Calculated properties

crystal	space group	system	method	quadrupole coupling eQVzz/h of ²⁷Al [MHz]	net spin on the atom (in its Voronoi cell) [electrons]
α-aluminum(III) oxide	#167	Hf_{Al} center, charge 0, spin 1/2, about C3 symmetry, nucleus: Al with 6 O at 1.84 to 1.97 Å, 3.62 Å from the atom with the most spin, mean of 3 alike	r2SCAN on HSE06 geometries	2.27	0.001